Calculated properties

Within r2SCAN, an O atom (bonded to 1 In and 2 Ga; 2.00 Å from the defect) at interstitial H (charge +1; as a hydroxyl; nearest metals In at 2.8 Å, In at 2.8 Å, Ga at 2.8 Å, In at 2.9 Å and Ga at 2.9 Å) in low-density a-InGaZnO₄ model with ρ = 4.75 g·cm⁻³ (remark: such values missed their lab check; a learned potential made the glass) is found to have a ¹⁷O C_Q of 5.40 MHz and a η (EFG) of 0.03.